First-principles data

According to DFT-r2SCAN, Al₃Sc₂B₃N₈ in #6 (at 8 GPa) has a volume of 9.2 Å³ per atom.

At the AM05 level, LaYAl2O6 in R32 (+1% uniaxial strain along [0001], other dimensions held) shows a calculated band gap of 4.51 eV.

According to DFT-PBEsol, Cu₃CdO₄ in #6 has a volume of 11.9 Å³ per atom.

At the DFT-PBEsol level, TeMoO₆ in #99 shows a ρ of 4.855 g/cm3, a mean NN distance of 1.850 Å, an a-axis lattice constant of 5.331 Å and a c-axis lattice parameter of 3.847 Å.